- hydroxylated monoclinic HfO2(-111), with 2.3 terminal OH and 2.3 bridging OH per nm², surface Hf atom (bonded to 6 O, and to O of the adsorbate; 1.6 Å below the adsorbate-free surface's top heavy atom) beside the adsorbed product of the step O-Hf(MeCp)2(OMe)* + H2O → O-Hf(MeCp)2(OH)* + MeOH (earlier: Hf(MeCp)2Me(OMe) binds at O-H and loses Me as CH4), coverage 0.76 per nm²: HSE06 ΔSCF on r²SCAN+rVV10 geometries (remark: its lab check passed, but had no case like this; the product may have lower forms; less sure for a transition metal in a compound) Hf 4f7/2 chemical shift referenced to the substrate's own Hf 4f7/2 line 0.16 eV
- thermal atomic layer deposition of Ru on Ru(10-15) from RuO4 and HCOOH, with RuO4 dosed first, doses: 10 Pa for 2 s then 100 Pa for 10 s, with 5 s purges: a mean-field microkinetic model on rev-vdW-DF2 (worse than guessing on published processes) (remark: this model missed its lab check; every site acts as a step edge in the model; no growth of Ru, with solid RuO2 favoured; that may be false, as this functional puts deposition too far uphill) net Ru loading per cycle at T = 200 °C 0.00 atoms/nm², net Ru loading per cycle at T = 300 °C 0.00 atoms/nm²
- SiH2I + H⁺ + 2e⁻ channel in the electron ionization of gas-phase SiH3I: r²SCAN-D4//ωB97X-D3(BJ) (remark: not checked against measurements) 0 K thermochemical limit for the reaction 17.21 eV
- Si(100)-(2×1), with one OH and one H on each dimer, and every OH on the same side of the row, then modified (OH replaced by F: 0.8 per nm²), recoil ejection of F from the surface, kick along the outward normal to the F atom, which has 1 F-Si bond to the surface and lies 0.59 Å below the highest atom, 1.18 nm² cell at 0 K, one trajectory after a recoil of 6.737 eV: r²SCAN molecular dynamics spin moment inside the atomic spheres of the fluorine at 6.8 fs 0.00 Bohr magnetons, spin moment inside the atomic spheres of the fluorine at 14.87 fs 0.00 Bohr magnetons, spin moment inside the atomic spheres of the fluorine at 23.87 fs 0.00 Bohr magnetons, spin moment inside the atomic spheres of the fluorine at 34.37 fs 0.40 Bohr magnetons, spin moment inside the atomic spheres of the fluorine at 49.37 fs 0.48 Bohr magnetons, spin moment inside the atomic spheres of the fluorine at 64.37 fs 0.51 Bohr magnetons
- borophosphosilicate glass with three B and two P to 14 Si (modelled as Si28B6P4O75), reaction Si-O + H2 → Si-H + H-O of one molecule with one Si-O bond, at one 1.61 Å bond picked for a low transition state, with the attacked Si bonded to 4 O, and the leaving O to 2 Si at an angle of 149° to the bond: r²SCAN+rVV10 (remark: the glass is a bond-switching model; other bonds change too) transition-state ΔZPE with respect to the free molecule and the bare glass 0.20 eV
- hydroxylated ZrO2(-111) in the monoclinic phase, with 4.5 bridging OH/nm², MoO2Cl2 adsorbed on a full inhibitor layer of acetylacetone (enol) (bound by Hacac + OH* → C5H7O2* + H2O; 3.0 per nm²), less one molecule per cell,, 1.33 nm² cell: HSE06-D3(BJ)//r²SCAN+rVV10 (remark: not checked against measurements; the reference layer relaxed to a lower form) non-dissociative adsorption energy (negative if bound) -1.67 eV
- amorphous InGaZnO4 with a low mass density of 4.75 g cm⁻³, Ga atom (bonded to 4 O at 1.82 to 1.87 Å) (the lower in coupling of 2 such), defect-free, quenched sample 3: HSE06 on r²SCAN geometries (remark: such values missed their lab check; a learned potential made the glass) ⁷¹Ga quadrupole coupling C_Q (eQV_zz/h) 9.1 MHz
- AlTi2N (space group P6_3/mmc, no. 194): TASK (remark: not checked against measurements) product of bulk resistivity and electron mean free path for current along a, with constant mean free path 13.2 ×10⁻¹⁶ Ω m², c-axis ρ₀λ figure of merit in the constant-mean-free-path approximation 14.4 ×10⁻¹⁶ Ω m², product of bulk resistivity and electron mean free path, averaged over current directions, with constant mean free path 13.6 ×10⁻¹⁶ Ω m²
- gaseous trimethoxo(pentamethylcyclopentadienyl)titanium (Ti(C5Me5)(OMe)3), C atom (bonded to 3 H and O; one of 3 alike), isolated molecule: r²SCAN ΔSCF on r²SCAN+rVV10 geometries C 1s ionization potential (IP, relative to vacuum, aligned to one experimental line) 291.47 eV, C 1s binding energy shift relative to C bonded to 4 H in gas-phase CH4 0.63 eV, initial-state part of BE(C 1s) − BE(1s of C bonded to 4 H in CH4 gas) 1.49 eV, screening contribution to the C 1s binding energy shift with respect to C bound to 4 H atoms in gaseous CH4 -0.86 eV
- B atom occupying an W site in amorphous WN, mean over sites: RPBE on r²SCAN geometries (remark: not checked against measurements; a learned potential made the glass; only 2 sites gave a value; sites were chosen for an easy hop of the host's atom) Em into a neighbouring V_W 0.99 eV
- pristine rhodium (111) substrate, surface Rh atom (bonded to 9 Rh; level with the surface's top heavy atom; one of 16 alike): r²SCAN ΔSCF on r²SCAN+rVV10 geometries rhodium 3d5/2 electron binding energy below the Fermi level after calibration against a single experimental peak 306.79 eV, Rh 3d5/2 chemical shift referenced to the substrate's own Rh 3d5/2 line -0.43 eV, initial-state term of ΔEB(Rh 3d5/2) relative to the substrate line -0.47 eV, core-hole screening contribution to the Rh 3d5/2 BE shift relative to the substrate signal 0.04 eV
- Cu (space group Fm-3m, no. 225), freestanding 4.95-nm-thick (111)-oriented thin film, 24 atomic layers, 300 K, current along [10-1]: PBEsol on rescaled r²SCAN geometries (remark: not checked against measurements) ballistic conductance per unit width 74.1 G₀/nm, ballistic conductance per unit cross-sectional area 1.16 ×10¹⁵ S/m², ballistic conductance per area normalized to the bulk value 0.983, conductivity relative to bulk at the same constant relaxation time 0.929
- layer-ordered yttrium-substituted HfO2 in the polar oIII phase (Pca2_1, 12.5 cat.% dopant filling consecutive cation planes in turn normal to a, compensated by V_O on 3.12% of the O sublattice), stress-free, Hf28Y4O62 cell, single domain, axis 1 the long one and 3 along the polarization as counted from fluorite: r²SCAN+rVV10 e33^clamped-ion 0.50 C/m2, ionic contribution to the piezoelectric coefficient e33 -1.70 C/m2, elastic constant C33 without internal-strain relaxation 436 GPa
- product complex in the IrF5 + SiH3F abstraction channel of the gas-phase IrF6 + SiH3 reaction, triplet: r²SCAN-D4//ωB97X-D3(BJ) (remark: not checked against measurements; strong spin-orbit coupling is left out) ΔH_298 with respect to the isolated reactants -327.6 kJ mol⁻¹
- reaction AlCpI2* → AlCpI* + I* on Al/Ir-terminated IrAl(110): harmonic transition-state theory on optB88-vdW//rev-vdW-DF2 (remark: the same calculation in rev-vdW-DF2 missed its lab check on barriers; no saddle was found on the path) log10 k_fwd (s⁻¹) at 200 °C 10.2, log10 k_fwd (s⁻¹) at 300 °C 10.9, log10 k_fwd (s⁻¹) at 400 °C 11.3, common logarithm of the rate constant of the back reaction in s⁻¹ per site, at 300 °C and unit coverages 7.7, log10 γ at 300 °C, γ = reaction probability per gas-surface collision 0.0
- splitting of Co(SiH3)(CO)4⁺ in vacuum into neutral Co(SiH3)(CO)3 and the CO cation: ωB97M-V//ωB97X-D3(BJ) (remark: not checked against measurements; the double hybrid and the other functionals disagree) ΔE of dissociation at 0 K 7.98 eV
- electron-attachment-induced fragmentation of vapor-phase SiF(OH)3 into Si(OH)3⁻ and neutral F: ωB97M-V//ωB97X-D3(BJ) (remark: not checked against measurements) 0 K thermochemical limit for the reaction 5.62 eV
- clean Ge(001) 2×1, reaction AsH3(g) → AsH2* + H* (dissociative adsorption; AsH2 goes to the Ga atom and H to the Ge atom) at the two atoms of one dimer (bare Ge and bare Ga), 2.56 nm² cell: rev-vdW-DF2//r²SCAN+rVV10 (remark: r2SCAN+rVV10 missed its lab check on barriers; a higher saddle may lie on the way; the adsorbed state is at another site) energy barrier measured from the adsorbed state 0.70 eV
- (Sc_Ga)₂ complex at the 180° domain wall lying in the (21-30) plane of wurtzite GaN, an IDB* with a kink every 2½ cells, whose step moves those kinks, charge 0, defect at (0.333, 0.667, 0) and (-0.667, -0.333, 0) of the non-polar parent's cell, one defect per 87 Å² of wall: HSE06 on r²SCAN+rVV10 geometries (remark: not checked against measurements) Eb to the domain wall (positive if attractive) 0.105 eV, absolute energy difference between the two domains 0.000 eV
- ZnO (space group P6_3mc, no. 186), sodium on a zinc site at an I1-type (0001) stacking fault, charge -1: PBEsol on r²SCAN geometries (remark: not checked against measurements) dopant segregation energy at the site closest to the fault plane, taken from the side of the polar fault with the lower dopant energy, negative values meaning segregation is favored 0.048 eV, dopant segregation energy at the most favorable site near the fault, taken from the side of the polar fault with the lower dopant energy, negative values meaning segregation is favored 0.003 eV
- amorphous In-Zn oxide (In:Zn = 5:1), O vacancy (charge +1; the missing O was bonded to 3 In and 1 Zn; nearest metals In at 1.7 Å, Zn at 2.4 Å, In at 2.7 Å, In at 2.9 Å and In at 2.9 Å): HSE06 on r²SCAN geometries (remark: not checked against measurements; a learned potential made the glass; it may ionize in a larger cell; this form is never the stable one in HSE06) rms width of the whole ESR spectrum from In, Ga and H hyperfine coupling 444.6 mT, standard deviation of the full EPR spectrum due to In, Ga and H hyperfine splittings excluding the largest-contributing nucleus 52.7 mT, spin participation ratio (as a fraction of a cell of about 170 atoms) 0.048
- rock-salt MgO, vacancy–lithium defect pair (V_{O}–Li_{Mg}), in its lowest form at each charge: DD-r²SCAN (remark: the supercell may bias an open shell's anisotropy; not checked against measurements) lowest principal elastic dipole moment at charge 0 (positive sign: defect expands the lattice) 0.2 eV, median of the three elastic dipole tensor eigenvalues for the defect with charge 0 (positive when the crystal tends to expand) 1.3 eV, P1 in the 0 charge state (elastic dipole principal values ordered P1 ≥ P2 ≥ P3, positive for dilatation of the crystal) 1.3 eV
- interstitial molecular O2 in amorphous indium gallium oxide (In:Ga = 1:2), at a site beside a void where it rests at charge 0 as a triplet O2 molecule, with O bonded to In at 2.48 Å, and O bonded to no metal, Fermi level at the conduction band minimum, against O2 gas: DD-PBE0 (remark: a learned potential made the glass; not checked against measurements, and a related check on crystals missed; without dispersion; one site in one model) energy required to form the defect in charge state 0 1.74 eV, energy required to form the defect in charge state -1 0.49 eV, energy required to form the defect in charge state -2 -0.69 eV
- a-In–Ga–Zn–O with cation ratio In:Ga:Zn = 10:1:1, O atom (bonded to 3 In and 1 Ga at 1.95 to 2.64 Å), defect-free, quenched sample 3: HSE06 on r²SCAN geometries (remark: such values missed their lab check; a learned potential made the glass) C_Q(¹⁷O) 3.70 MHz